Relaxed structures from a DFT study of interstitial Al at the C core of the basal 30° Shockley partial in SiC (P63mc)

They can include metastable forms and reference structures, such as a clean host or a free molecule. Learned potentials proposed many of the starting structures, and made any amorphous part.

The defect in the dipole's cell (AlC448Si448, charge +1), relaxed in r2SCAN:
897
Lattice="19.1785 -20.1684 -0.681 18.2296 20.1684 0.7312 0 0 12.3107" pbc="T T T"
Si 20.824 -2.201 0.134
C 15.369 -0.344 0.084
C 17.262 -17.957 0.192
Si 20.821 -17.33 0.194
C 20.876 -15.44 0.247
C 20.9 -5.354 0.244
Si 19.111 -4.732 0.233
C 19.058 -2.837 0.162
C 24.435 -2.799 0.185
Si 15.492 -2.227 0.199
Si 26.211 -2.136 0.197
C 15.546 -15.434 0.287
Si 19.103 -14.808 0.26
C 19.134 -12.913 0.292
C 24.488 -12.917 0.31
Si 15.58 -12.288 0.327
Si 20.917 -12.287 0.29
C 15.589 -10.402 0.328
C 20.929 -10.396 0.302
Si 17.366 -9.772 0.305
Si 22.71 -9.759 0.321
C 17.361 -7.878 0.288
C 22.706 -7.859 0.316
Si 15.581 -7.261 0.306
Si 20.919 -7.244 0.285
C 15.561 -5.373 0.28
Si 13.782 -4.75 0.325
Si 24.476 -4.695 0.278
C 13.731 -2.845 0.286
C 13.801 -12.902 0.368
Si 26.277 -12.3 0.352
C 10.255 -10.384 0.434
C 26.283 -10.4 0.378
Si 12.034 -9.77 0.383
Si 28.066 -9.765 0.442
C 12.032 -7.885 0.367
Si 10.255 -7.273 0.431
Si 26.284 -7.209 0.388
C 10.255 -5.39 0.449
C 26.282 -5.299 0.357
C 28.065 -7.855 0.472
Si 8.484 -4.766 0.524
Si 29.894 -4.698 0.541
Si 10.258 -2.287 0.528
C 31.671 -5.352 0.594
C 8.495 -2.874 0.585
C 29.939 -2.802 0.603
C 10.264 -0.403 0.577
C 3.222 -2.84 0.671
Si 5 -2.216 0.661
Si 31.751 -2.192 0.689
C 5.084 -0.32 0.749
Si 8.564 0.281 0.728
C 31.877 -0.297 0.837
Si 3.322 0.315 0.775
Si 35.414 0.321 0.838
Si 30.14 0.345 0.911
C 3.413 2.206 0.87
Si 6.984 2.818 0.933
C 8.76 2.154 0.978
C 30.199 2.243 1.026
Si 33.732 2.846 0.962
C 7.06 4.705 0.986
Si 5.276 5.353 0.959
Si 28.478 2.974 1.143
Si 10.678 5.318 1.095
Si 32.012 5.376 1.072
C 10.67 7.224 1.107
C 12.472 4.783 1.197
C 28.487 4.83 1.165
Si 26.708 5.424 1.242
C 26.706 7.303 1.235
Si 12.465 7.853 1.184
Si 28.485 7.909 1.177
C 12.46 9.752 1.204
Si 24.926 10.406 1.233
C 24.93 12.291 1.232
Si 12.47 12.923 1.243
Si 11.524 0.724 1.255
C 25 2.255 1.315
Al 12.64 2.881 1.281
C 17.866 4.723 1.348
C 23.182 4.756 1.321
Si 16.079 5.348 1.31
Si 21.405 5.374 1.339
C 16.049 7.244 1.269
C 21.383 7.267 1.306
Si 17.827 7.876 1.296
Si 23.153 7.901 1.285
C 17.816 9.765 1.288
C 23.149 9.782 1.269
Si 14.246 10.389 1.253
Si 19.595 10.4 1.292
C 14.251 12.289 1.278
C 19.602 12.294 1.302
Si 17.826 12.916 1.308
Si 23.158 12.914 1.277
C 17.851 14.805 1.341
C 23.176 14.8 1.31
Si 16.078 15.438 1.338
Si 21.409 15.435 1.343
Si 25.077 0.354 1.437
C 14.445 2.149 1.418
C 19.714 2.214 1.423
Si 17.93 2.833 1.418
Si 23.227 2.867 1.37
C 16.129 17.333 1.401
Si 17.918 17.964 1.419
C 23.347 -0.297 1.525
Si 19.814 0.319 1.53
C 17.996 19.859 1.497
C 18.062 -0.326 1.569
Si 14.519 0.291 1.646
C 19.921 -17.958 1.719
Si 18.156 -17.328 1.739
C 16.4 -2.854 1.736
C 21.735 -2.823 1.695
Si 18.158 -2.215 1.687
Si 23.506 -2.181 1.689
C 18.207 -15.439 1.794
Si 16.438 -14.805 1.825
Si 21.775 -14.809 1.796
C 21.809 -12.912 1.827
Si 18.246 -12.29 1.835
Si 23.595 -12.287 1.848
C 18.257 -10.402 1.841
Si 20.036 -9.768 1.838
C 20.032 -7.872 1.825
Si 18.25 -7.256 1.82
C 18.23 -5.368 1.784
C 23.584 -5.334 1.819
Si 16.449 -4.747 1.799
Si 21.786 -4.718 1.776
C 27.207 -2.721 1.816
C 16.465 -12.912 1.857
Si 12.92 -12.274 1.918
C 12.926 -10.396 1.912
C 23.605 -10.393 1.866
Si 14.702 -9.775 1.872
Si 25.389 -9.756 1.909
C 14.699 -7.886 1.855
C 25.387 -7.846 1.916
Si 12.921 -7.275 1.895
Si 23.597 -7.229 1.859
C 12.909 -5.391 1.885
Si 27.191 -4.653 1.902
Si 12.86 -2.265 1.86
C 12.786 -0.39 1.92
Si 9.363 -9.77 1.982
C 9.362 -7.89 1.973
Si 7.589 -7.271 2.033
Si 28.964 -7.223 2.029
C 28.975 -5.318 2.048
Si 11.133 -4.785 1.987
C 11.11 -2.887 2.046
C 7.597 -5.391 2.062
Si 5.833 -4.747 2.12
Si 29.051 -2.159 2.143
Si 32.579 -4.723 2.158
C 5.864 -2.853 2.183
C 32.63 -2.826 2.227
Si 2.344 -2.207 2.221
Si 7.64 -2.248 2.159
Si 34.427 -2.201 2.267
C 7.741 -0.352 2.274
C 2.417 -0.311 2.294
Si 0.659 0.32 2.316
Si 5.972 0.299 2.313
Si 27.636 0.552 2.348
C 34.515 -0.306 2.366
Si 32.757 0.329 2.402
C 6.088 2.188 2.447
Si 4.313 2.831 2.431
C 29.273 -0.293 2.455
C 32.84 2.22 2.496
C 4.376 4.721 2.484
Si 7.976 5.319 2.548
Si 9.688 2.742 2.587
Si 31.088 2.862 2.567
C 9.776 4.643 2.602
C 31.12 4.752 2.616
C 7.998 7.225 2.576
Si 9.782 7.856 2.639
C 27.619 2.371 2.706
Si 29.366 5.421 2.697
C 13.373 7.232 2.744
C 29.373 7.299 2.707
C 9.782 9.756 2.672
Si 11.565 10.393 2.735
C 11.487 1.943 2.751
Si 25.852 2.921 2.825
C 15.189 4.707 2.848
C 25.826 4.794 2.799
Si 13.392 5.335 2.753
Si 24.054 5.4 2.844
C 18.72 7.254 2.842
C 24.041 7.286 2.822
Si 15.154 7.867 2.797
Si 20.493 7.886 2.843
Si 25.816 7.908 2.78
C 15.142 9.757 2.798
C 20.485 9.772 2.829
C 25.814 9.784 2.764
Si 16.924 10.394 2.824
Si 22.261 10.406 2.812
C 11.567 12.299 2.766
C 16.93 12.29 2.841
C 22.267 12.295 2.817
Si 15.15 12.914 2.827
Si 20.494 12.916 2.843
C 22.362 2.231 2.928
Si 15.279 2.814 2.931
Si 20.585 2.848 2.949
C 20.528 4.736 2.889
Si 18.748 5.361 2.881
C 15.176 14.806 2.861
C 20.516 14.804 2.875
Si 18.746 15.436 2.89
C 18.792 17.331 2.948
C 26.056 -0.246 2.991
Si 22.454 0.336 3.044
C 17.069 2.201 2.979
C 20.708 -0.312 3.089
Si 17.191 0.304 3.101
C 19.06 -2.838 3.24
Si 20.824 -2.2 3.213
C 15.461 -0.357 3.157
C 17.261 -17.956 3.269
Si 20.817 -17.329 3.272
C 20.875 -15.439 3.326
Si 19.101 -14.807 3.338
C 20.901 -5.355 3.323
Si 19.112 -4.733 3.311
C 24.451 -2.786 3.262
Si 15.525 -2.243 3.277
Si 26.238 -2.116 3.28
C 15.546 -15.433 3.364
C 13.802 -12.903 3.445
C 19.134 -12.913 3.369
C 24.491 -12.92 3.387
Si 15.581 -12.29 3.404
Si 20.917 -12.287 3.368
Si 26.279 -12.304 3.43
C 15.591 -10.406 3.404
C 20.929 -10.397 3.38
Si 17.369 -9.776 3.382
Si 22.71 -9.761 3.399
C 12.034 -7.896 3.444
C 17.367 -7.884 3.365
C 22.706 -7.861 3.394
Si 15.59 -7.272 3.384
Si 20.92 -7.245 3.363
C 15.578 -5.388 3.357
C 26.283 -5.299 3.433
Si 13.803 -4.783 3.404
Si 24.481 -4.688 3.355
C 13.777 -2.895 3.366
C 10.253 -10.386 3.513
C 26.283 -10.402 3.456
Si 12.035 -9.778 3.459
Si 28.066 -9.765 3.52
C 28.065 -7.855 3.549
Si 10.252 -7.296 3.504
Si 26.284 -7.209 3.465
C 10.248 -5.427 3.522
Si 11.817 0.115 3.521
Si 8.475 -4.796 3.605
Si 29.893 -4.7 3.624
C 31.671 -5.353 3.672
C 8.472 -2.918 3.674
C 3.211 -2.843 3.747
C 29.935 -2.804 3.693
Si 10.232 -2.354 3.658
Si 4.984 -2.219 3.737
Si 31.746 -2.187 3.774
C 5.049 -0.323 3.817
Si 3.302 0.316 3.846
C 31.857 -0.293 3.933
Si 8.577 0.257 3.879
Si 35.415 0.321 3.915
C 3.407 2.206 3.95
Si 30.1 0.353 4.006
Si 7.003 2.808 4.021
Si 33.732 2.846 4.039
Si 5.282 5.349 4.038
C 8.788 2.137 4.079
C 30.202 2.242 4.11
C 7.068 4.697 4.067
Si 32.012 5.375 4.149
Si 28.473 2.93 4.23
C 28.483 4.806 4.247
Si 10.684 5.287 4.17
C 10.686 7.201 4.182
C 10.204 -0.537 4.253
C 12.484 4.631 4.26
Si 26.71 5.418 4.32
C 16.051 7.241 4.347
C 26.706 7.299 4.313
Si 12.468 7.853 4.262
Si 28.484 7.909 4.255
C 12.46 9.75 4.282
C 23.148 9.78 4.346
Si 14.246 10.387 4.33
Si 24.925 10.403 4.311
C 24.929 12.287 4.31
Si 12.47 12.922 4.321
C 25 2.264 4.39
Si 12.571 2.74 4.379
Si 23.227 2.868 4.446
C 17.867 4.724 4.428
C 23.181 4.756 4.398
Si 16.08 5.346 4.385
Si 21.405 5.375 4.416
C 21.382 7.267 4.384
Si 17.828 7.875 4.374
Si 23.152 7.9 4.362
C 17.816 9.763 4.365
Si 19.595 10.399 4.37
C 14.251 12.287 4.355
C 19.602 12.293 4.38
Si 17.825 12.914 4.386
Si 23.156 12.911 4.354
C 17.851 14.804 4.419
C 23.172 14.795 4.386
Si 16.078 15.437 4.416
Si 21.405 15.432 4.42
Si 25.117 0.371 4.498
C 14.371 2.158 4.467
C 19.72 2.215 4.507
Si 17.938 2.836 4.502
C 16.129 17.332 4.478
Si 17.917 17.964 4.497
C 23.367 -0.288 4.587
Si 19.823 0.319 4.617
C 17.996 19.859 4.574
C 18.079 -0.327 4.66
Si 14.589 0.267 4.673
C 19.918 -17.959 4.798
Si 18.154 -17.328 4.817
C 16.412 -2.859 4.823
C 21.739 -2.82 4.772
Si 18.168 -2.216 4.771
Si 23.511 -2.173 4.762
C 12.909 -0.427 4.845
C 18.206 -15.439 4.872
Si 16.437 -14.805 4.904
Si 21.775 -14.808 4.874
C 16.465 -12.912 4.936
C 21.809 -12.912 4.905
Si 18.245 -12.291 4.914
Si 23.597 -12.29 4.925
C 18.258 -10.403 4.92
C 23.606 -10.394 4.944
Si 20.036 -9.769 4.917
C 14.709 -7.9 4.932
C 20.033 -7.874 4.904
Si 18.252 -7.259 4.898
Si 23.598 -7.229 4.935
C 18.235 -5.371 4.864
C 23.585 -5.334 4.893
Si 16.454 -4.752 4.881
Si 21.789 -4.717 4.853
C 27.198 -2.731 4.897
Si 12.904 -2.323 4.92
Si 12.92 -12.275 4.995
C 12.927 -10.398 4.991
Si 14.707 -9.783 4.95
Si 25.389 -9.757 4.986
C 25.387 -7.846 4.994
Si 12.933 -7.3 4.972
C 12.936 -5.434 4.961
Si 11.161 -4.859 5.047
Si 27.189 -4.657 4.98
Si 9.363 -9.772 5.063
C 9.362 -7.893 5.056
Si 7.587 -7.278 5.115
Si 28.964 -7.225 5.106
C 7.589 -5.403 5.144
C 28.973 -5.322 5.127
C 11.182 -3.027 5.07
Si 5.825 -4.755 5.197
Si 32.581 -4.724 5.234
Si 7.597 -2.254 5.226
Si 29.022 -2.147 5.222
C 5.839 -2.866 5.258
C 32.635 -2.829 5.303
Si 2.342 -2.208 5.301
Si 34.43 -2.202 5.343
C 7.604 -0.358 5.324
C 2.415 -0.312 5.376
C 34.523 -0.307 5.441
Si 0.657 0.319 5.396
Si 5.91 0.303 5.381
C 29.161 -0.262 5.516
Si 32.77 0.331 5.471
C 6.082 2.189 5.523
Si 4.312 2.835 5.508
C 32.843 2.221 5.574
Si 31.092 2.865 5.642
C 4.375 4.723 5.561
Si 7.989 5.313 5.625
Si 9.783 2.74 5.664
C 9.789 4.647 5.682
C 31.122 4.753 5.694
C 8.002 7.222 5.653
Si 9.787 7.848 5.715
C 9.783 9.752 5.746
C 27.59 2.375 5.779
Si 13.393 5.308 5.837
Si 29.368 5.423 5.766
C 13.366 7.211 5.808
C 29.373 7.3 5.782
C 25.813 9.783 5.843
Si 11.566 10.391 5.812
C 11.567 12.297 5.844
C 11.638 2.127 5.888
Si 25.838 2.931 5.9
C 15.188 4.701 5.923
C 25.82 4.801 5.879
Si 24.05 5.403 5.922
C 18.72 7.254 5.921
C 24.039 7.288 5.899
Si 15.151 7.858 5.872
Si 20.493 7.886 5.921
Si 25.815 7.907 5.857
C 15.139 9.751 5.875
C 20.484 9.772 5.907
Si 16.923 10.391 5.902
Si 22.261 10.405 5.891
C 16.929 12.288 5.919
C 22.267 12.294 5.896
Si 15.151 12.913 5.905
Si 20.493 12.915 5.921
C 15.177 14.804 5.939
C 10.243 -0.537 5.965
C 25.949 -0.284 6.047
C 17.047 2.199 6.046
C 22.366 2.231 6.009
Si 15.253 2.816 6.012
Si 20.587 2.848 6.03
C 20.529 4.737 5.968
Si 18.747 5.361 5.96
C 20.515 14.803 5.954
Si 18.746 15.436 5.968
C 18.791 17.33 6.027
Si 22.467 0.337 6.117
Si 27.59 0.556 6.142
C 15.454 -0.347 6.237
C 20.72 -0.312 6.172
Si 11.884 0.239 6.207
Si 17.188 0.304 6.183
C 17.261 -17.957 6.348
Si 20.817 -17.329 6.349
C 19.065 -2.837 6.323
C 24.435 -2.799 6.341
Si 20.829 -2.2 6.293
C 15.545 -15.434 6.443
C 20.875 -15.44 6.402
Si 19.102 -14.807 6.415
C 19.134 -12.913 6.447
Si 20.917 -12.288 6.446
C 17.367 -7.885 6.444
Si 20.921 -7.245 6.441
C 15.579 -5.39 6.437
C 20.903 -5.355 6.4
Si 19.115 -4.733 6.391
Si 24.475 -4.695 6.433
C 13.782 -2.902 6.448
Si 15.527 -2.239 6.357
Si 26.211 -2.136 6.352
C 13.801 -12.903 6.525
C 24.494 -12.924 6.464
Si 15.58 -12.29 6.484
Si 26.282 -12.304 6.506
C 15.591 -10.406 6.486
C 20.929 -10.397 6.458
C 26.284 -10.402 6.532
Si 12.035 -9.778 6.539
Si 17.369 -9.777 6.461
Si 22.71 -9.76 6.476
C 12.033 -7.897 6.523
C 22.707 -7.86 6.471
Si 15.59 -7.273 6.462
Si 26.284 -7.21 6.543
C 26.282 -5.299 6.512
Si 13.803 -4.787 6.482
Si 10.257 -2.341 6.537
C 10.254 -10.388 6.593
Si 28.067 -9.768 6.597
C 28.065 -7.857 6.626
Si 10.252 -7.292 6.589
C 10.25 -5.42 6.601
C 31.672 -5.352 6.749
Si 8.479 -4.787 6.671
Si 29.894 -4.699 6.696
C 8.488 -2.907 6.717
C 3.211 -2.844 6.828
C 29.939 -2.802 6.758
Si 4.984 -2.22 6.817
Si 31.751 -2.192 6.845
Si 8.647 0.241 6.773
C 5.043 -0.325 6.906
Si 3.3 0.315 6.933
C 31.877 -0.297 6.993
Si 35.413 0.321 6.995
C 3.406 2.206 7.026
Si 30.14 0.345 7.066
C 8.838 2.113 7.127
Si 7.03 2.792 7.083
Si 33.731 2.846 7.118
C 7.079 4.687 7.141
Si 5.289 5.343 7.113
C 30.199 2.243 7.182
Si 32.011 5.375 7.228
Si 28.478 2.974 7.299
C 28.487 4.83 7.321
Si 10.69 5.301 7.253
C 10.683 7.209 7.263
Si 12.468 7.845 7.34
Si 28.484 7.906 7.334
Si 12.547 2.807 7.438
C 12.495 4.686 7.368
Si 26.708 5.423 7.398
C 16.046 7.239 7.425
C 26.705 7.301 7.391
Si 23.153 7.9 7.441
C 12.462 9.745 7.358
C 17.815 9.763 7.444
C 23.148 9.78 7.425
Si 14.246 10.386 7.408
Si 19.595 10.399 7.448
Si 24.925 10.403 7.391
C 14.251 12.286 7.433
C 24.929 12.287 7.393
Si 12.471 12.922 7.397
Si 23.156 12.91 7.434
C 25.001 2.255 7.472
Si 23.228 2.867 7.527
C 17.862 4.723 7.505
C 23.182 4.756 7.477
Si 16.074 5.344 7.468
Si 21.405 5.375 7.495
C 21.383 7.267 7.462
Si 17.826 7.874 7.452
C 19.601 12.292 7.458
Si 17.825 12.914 7.464
C 17.85 14.803 7.497
C 23.172 14.794 7.468
Si 16.078 15.437 7.494
Si 21.405 15.431 7.499
Si 25.078 0.354 7.594
C 14.353 2.183 7.551
C 19.708 2.215 7.582
Si 17.92 2.835 7.578
C 16.128 17.333 7.557
Si 17.916 17.963 7.576
C 12.777 -0.386 7.729
C 18.07 -0.324 7.741
C 23.348 -0.297 7.684
Si 14.52 0.291 7.723
Si 19.818 0.319 7.696
C 17.994 19.859 7.656
Si 23.507 -2.181 7.847
C 19.92 -17.958 7.875
Si 18.155 -17.328 7.895
C 18.207 -15.439 7.949
Si 21.778 -14.81 7.949
C 18.233 -5.369 7.942
Si 21.787 -4.718 7.933
C 16.408 -2.852 7.903
C 21.737 -2.823 7.854
Si 18.165 -2.214 7.85
Si 16.438 -14.805 7.981
C 16.465 -12.912 8.014
C 21.81 -12.913 7.982
Si 18.246 -12.29 7.992
Si 23.597 -12.289 8.001
C 18.258 -10.403 7.998
C 23.606 -10.394 8.02
Si 14.702 -9.775 8.028
Si 20.036 -9.768 7.994
C 14.698 -7.886 8.01
C 20.032 -7.873 7.982
Si 12.917 -7.276 8.049
Si 18.251 -7.257 7.976
Si 23.598 -7.229 8.015
C 12.905 -5.394 8.036
C 23.585 -5.334 7.975
Si 16.452 -4.748 7.959
C 27.208 -2.721 7.971
Si 12.866 -2.271 7.957
Si 12.92 -12.274 8.075
C 12.925 -10.396 8.071
Si 9.363 -9.769 8.142
Si 25.389 -9.756 8.062
C 9.363 -7.888 8.137
C 25.387 -7.847 8.071
Si 11.13 -4.771 8.116
Si 27.192 -4.653 8.057
C 11.103 -2.858 8.122
Si 7.589 -7.269 8.193
Si 28.964 -7.223 8.183
C 7.599 -5.389 8.222
C 28.975 -5.318 8.203
Si 5.834 -4.747 8.273
Si 32.579 -4.723 8.313
C 5.867 -2.855 8.33
Si 7.644 -2.248 8.284
Si 29.051 -2.159 8.299
C 7.75 -0.357 8.341
C 32.63 -2.826 8.383
Si 2.343 -2.208 8.38
Si 34.427 -2.202 8.423
Si 5.981 0.294 8.426
C 2.414 -0.312 8.458
C 34.515 -0.306 8.523
Si 0.658 0.319 8.476
Si 27.636 0.552 8.504
C 29.273 -0.293 8.61
Si 32.757 0.329 8.558
C 6.098 2.182 8.586
Si 4.319 2.828 8.577
C 4.379 4.719 8.636
C 32.839 2.22 8.652
Si 9.77 2.74 8.731
Si 31.088 2.862 8.723
Si 7.987 5.317 8.701
C 8 7.225 8.73
C 9.784 4.65 8.757
C 31.12 4.752 8.772
Si 9.785 7.853 8.794
C 9.783 9.755 8.824
C 11.628 2.158 8.948
C 27.62 2.371 8.862
Si 13.387 5.321 8.929
Si 29.366 5.421 8.853
C 13.367 7.221 8.897
C 29.373 7.299 8.864
Si 25.816 7.908 8.936
C 25.814 9.784 8.922
Si 11.566 10.392 8.888
C 11.567 12.298 8.92
Si 25.853 2.921 8.981
C 15.182 4.706 9.009
C 20.527 4.737 9.045
C 25.826 4.795 8.955
Si 18.746 5.361 9.037
Si 24.054 5.401 9
C 18.719 7.254 8.998
C 24.042 7.286 8.977
Si 15.15 7.861 8.953
Si 20.493 7.886 8.998
C 15.14 9.753 8.954
C 20.484 9.772 8.985
Si 16.923 10.392 8.98
Si 22.261 10.405 8.969
C 16.929 12.289 8.997
C 22.267 12.295 8.975
Si 15.15 12.914 8.982
Si 20.493 12.916 8.999
C 15.176 14.806 9.016
C 20.516 14.803 9.033
Si 18.746 15.436 9.047
C 26.057 -0.246 9.147
Si 11.869 0.279 9.124
C 17.032 2.201 9.127
C 22.36 2.231 9.084
Si 15.235 2.819 9.096
Si 20.583 2.848 9.104
C 18.792 17.33 9.105
Si 22.453 0.336 9.203
C 15.392 -0.334 9.302
C 20.706 -0.313 9.252
Si 17.149 0.305 9.253
C 17.262 -17.957 9.425
Si 20.821 -17.331 9.425
C 19.058 -2.837 9.402
C 24.452 -2.787 9.418
Si 15.5 -2.228 9.425
Si 20.823 -2.2 9.373
Si 26.239 -2.116 9.436
C 15.546 -15.434 9.52
C 20.877 -15.441 9.479
Si 19.103 -14.808 9.492
C 19.135 -12.913 9.525
C 24.489 -12.918 9.542
Si 20.917 -12.287 9.523
C 20.929 -10.397 9.535
Si 17.367 -9.774 9.538
C 17.363 -7.881 9.521
C 22.706 -7.861 9.549
Si 15.585 -7.266 9.538
Si 20.919 -7.245 9.519
C 15.568 -5.382 9.512
C 20.9 -5.354 9.479
Si 19.111 -4.732 9.469
Si 24.482 -4.688 9.511
C 13.752 -2.882 9.499
C 13.802 -12.902 9.602
Si 15.58 -12.288 9.561
Si 26.278 -12.3 9.582
C 15.59 -10.402 9.562
C 26.283 -10.4 9.61
Si 12.034 -9.77 9.617
Si 22.71 -9.76 9.554
C 12.032 -7.884 9.602
Si 26.284 -7.209 9.62
C 26.284 -5.299 9.588
Si 13.791 -4.767 9.551
C 10.255 -10.383 9.67
Si 28.066 -9.764 9.673
C 28.065 -7.854 9.703
Si 10.255 -7.27 9.661
C 10.256 -5.386 9.675
Si 10.25 -2.269 9.717
C 31.671 -5.352 9.827
Si 8.485 -4.763 9.754
Si 29.893 -4.7 9.779
C 8.493 -2.874 9.809
C 29.935 -2.804 9.848
C 10.276 -0.382 9.805
C 3.223 -2.84 9.903
Si 5.002 -2.217 9.889
Si 31.746 -2.187 9.929
Si 8.582 0.288 9.917
C 5.085 -0.322 9.963
Si 3.323 0.314 9.999
C 31.857 -0.293 10.089
Si 35.416 0.321 10.072
C 3.414 2.205 10.099
Si 30.1 0.353 10.161
C 8.776 2.16 10.193
Si 6.999 2.818 10.153
Si 33.732 2.846 10.195
C 7.063 4.705 10.216
Si 5.28 5.352 10.19
C 30.202 2.241 10.266
Si 10.682 5.302 10.331
Si 32.013 5.376 10.305
C 10.682 7.213 10.342
Si 28.473 2.93 10.386
C 28.483 4.806 10.403
Si 12.467 7.86 10.417
Si 28.484 7.911 10.411
C 12.46 9.755 10.435
C 25 2.264 10.545
Si 12.519 2.775 10.521
C 12.48 4.67 10.462
Si 16.076 5.345 10.548
Si 26.71 5.419 10.476
C 16.05 7.241 10.503
C 21.383 7.267 10.539
C 26.707 7.3 10.468
Si 17.827 7.875 10.529
Si 23.153 7.901 10.518
C 17.816 9.764 10.521
C 23.149 9.782 10.502
Si 14.246 10.39 10.486
Si 19.595 10.4 10.525
Si 24.926 10.407 10.468
C 14.251 12.289 10.51
C 19.602 12.293 10.536
C 24.93 12.292 10.469
Si 12.47 12.922 10.475
Si 17.825 12.915 10.542
Si 23.158 12.914 10.511
C 23.176 14.8 10.543
Si 23.227 2.868 10.601
C 17.863 4.722 10.582
C 23.182 4.757 10.554
Si 21.405 5.375 10.571
C 17.851 14.804 10.575
Si 16.079 15.437 10.572
Si 21.409 15.434 10.576
C 16.13 17.332 10.634
C 23.368 -0.288 10.743
Si 25.117 0.372 10.654
C 14.33 2.184 10.651
C 19.71 2.214 10.656
Si 17.926 2.833 10.651
Si 17.918 17.964 10.654
C 17.997 19.859 10.733
C 12.768 -0.389 10.754
C 18.043 -0.326 10.813
Si 14.473 0.292 10.829
Si 19.802 0.318 10.77
C 21.74 -2.821 10.928
Si 18.15 -2.214 10.925
Si 23.511 -2.173 10.918
C 19.924 -17.959 10.952
Si 18.157 -17.329 10.972
C 18.207 -15.439 11.027
Si 21.775 -14.808 11.028
C 18.225 -5.366 11.019
C 23.585 -5.334 11.049
Si 16.441 -4.742 11.034
Si 21.789 -4.717 11.009
C 16.387 -2.847 10.975
Si 12.861 -2.254 11.028
Si 16.438 -14.805 11.059
C 16.465 -12.912 11.091
C 21.809 -12.911 11.06
Si 18.246 -12.289 11.069
Si 23.595 -12.286 11.08
C 12.925 -10.392 11.147
C 18.257 -10.401 11.075
C 23.605 -10.392 11.099
Si 14.702 -9.773 11.106
Si 20.035 -9.767 11.072
Si 25.389 -9.755 11.141
C 14.698 -7.884 11.087
C 20.03 -7.871 11.059
C 25.388 -7.845 11.149
Si 12.921 -7.27 11.128
Si 18.247 -7.254 11.053
Si 23.598 -7.228 11.091
C 12.911 -5.386 11.115
Si 27.189 -4.657 11.135
C 27.199 -2.731 11.052
Si 12.92 -12.272 11.151
Si 9.365 -9.762 11.217
C 9.366 -7.877 11.21
Si 11.137 -4.774 11.207
C 11.117 -2.89 11.24
Si 7.591 -7.263 11.269
Si 28.963 -7.224 11.261
C 7.601 -5.38 11.298
C 28.973 -5.322 11.282
Si 5.835 -4.744 11.352
Si 32.581 -4.724 11.39
C 5.866 -2.853 11.413
Si 7.633 -2.233 11.377
Si 29.022 -2.147 11.378
Si 11.129 0.14 11.353
C 32.634 -2.829 11.458
Si 2.351 -2.207 11.455
Si 34.43 -2.201 11.499
C 2.432 -0.311 11.53
C 7.701 -0.337 11.463
Si 5.96 0.304 11.524
C 34.523 -0.307 11.597
Si 0.666 0.319 11.551
Si 32.769 0.331 11.627
C 29.16 -0.262 11.671
C 6.086 2.194 11.667
C 32.843 2.221 11.729
Si 4.313 2.834 11.658
C 4.375 4.724 11.715
Si 9.676 2.768 11.796
Si 31.092 2.864 11.797
C 9.767 4.662 11.837
C 31.122 4.753 11.849
Si 7.971 5.328 11.778
C 7.995 7.231 11.808
C 11.449 1.976 11.943
C 27.59 2.375 11.935
Si 29.368 5.424 11.921
C 29.374 7.301 11.938
Si 9.78 7.859 11.871
C 9.781 9.76 11.901
C 25.82 4.802 12.034
Si 13.39 5.35 11.996
C 13.374 7.244 11.963
Si 15.154 7.871 12.027
Si 25.817 7.91 12.013
C 15.143 9.76 12.031
C 25.816 9.787 11.998
Si 11.565 10.394 11.967
Si 22.261 10.406 12.046
C 11.567 12.299 11.999
Si 25.838 2.932 12.055
C 15.183 4.706 12.087
C 20.529 4.736 12.121
Si 18.748 5.36 12.114
Si 24.051 5.404 12.077
C 18.72 7.254 12.075
C 24.041 7.289 12.055
Si 20.494 7.886 12.076
C 20.485 9.772 12.062
Si 16.925 10.395 12.057
C 16.93 12.291 12.074
C 22.268 12.296 12.051
Si 15.151 12.914 12.06
Si 20.494 12.917 12.076
C 15.177 14.805 12.094
C 20.517 14.805 12.109
Si 18.748 15.437 12.124
C 25.95 -0.284 12.202
C 17.052 2.201 12.195
C 22.363 2.231 12.161
Si 15.26 2.811 12.177
Si 20.584 2.847 12.18
C 18.796 17.332 12.182
C 20.713 -0.313 12.319
Si 17.139 0.306 12.335
Si 22.463 0.336 12.268
Si 27.591 0.556 12.297
